{"formula": "cubic TiNb₃Co₈Al₄", "sg": "Pm-3m, #221", "xc": "MACE-MPA-0 (machine-learned potential)", "speed of sound (shear waves, polycrystal) [km s⁻¹]": 3.158, "Debye temperature from elastic constants [K]": 451.0}
{"formula": "La5YBi2Te4", "sg": "C2", "xc": "r2SCAN", "speed of sound (shear waves, polycrystal) [km s⁻¹]": 2.029, "Debye temperature from elastic constants [K]": 207.2}
{"formula": "Ti8Si2C3N", "sg": "Cm", "xc": "PET-OMAD-S (machine-learned potential)", "speed of sound (shear waves, polycrystal) [km s⁻¹]": 4.782, "Debye temperature from elastic constants [K]": 685.4}
{"formula": "monoclinic Ti₃Pt₅Ag₄", "sg": "Cm, #8", "xc": "EAM (force field)", "speed of sound (shear waves, polycrystal) [km s⁻¹]": 1.691, "Debye temperature from elastic constants [K]": 225.6}
{"formula": "orthorhombic TiNb₂Co₄Ge₄", "sg": "Imm2, #44", "xc": "MACE-MPA-0 (machine-learned potential)", "speed of sound (shear waves, polycrystal) [km s⁻¹]": 3.247, "Debye temperature from elastic constants [K]": 448.9}
{"formula": "InAlGaBP4", "sg": "Pm", "xc": "HSE06", "speed of sound (shear waves, polycrystal) [km s⁻¹]": 3.842, "Debye temperature from elastic constants [K]": 472.5}
{"formula": "tetragonal CrPd₂Au", "sg": "P4/mmm, #123", "xc": "r2SCAN", "speed of sound (shear waves, polycrystal) [km s⁻¹]": 2.193, "Debye temperature from elastic constants [K]": 294.0}
{"formula": "trigonal WTi₂O₆", "sg": "P-31m, #162", "xc": "PBEsol", "speed of sound (shear waves, polycrystal) [km s⁻¹]": 4.238, "Debye temperature from elastic constants [K]": 646.0}
{"formula": "Ba8Ir4AlGa3", "sg": "R3m", "xc": "PBEsol", "speed of sound (shear waves, polycrystal) [km s⁻¹]": 0.855, "Debye temperature from elastic constants [K]": 87.62}
{"formula": "GaTaO4", "sg": "Pbcn", "xc": "PBEsol", "speed of sound (shear waves, polycrystal) [km s⁻¹]": 3.756, "Debye temperature from elastic constants [K]": 568.7}
{"formula": "orthorhombic MnPd₃PtZn₃", "sg": "Pmmm, #47", "xc": "PET-OMat-S (machine-learned potential)", "speed of sound (shear waves, polycrystal) [km s⁻¹]": 2.205, "Debye temperature from elastic constants [K]": 301.1}
{"formula": "triclinic ordered Ta₀.₅Nb₁.₅SnO₆", "sg": "P1, #1", "xc": "MACE-MPA-0 (machine-learned potential)", "speed of sound (shear waves, polycrystal) [km s⁻¹]": 2.641, "Debye temperature from elastic constants [K]": 367.4}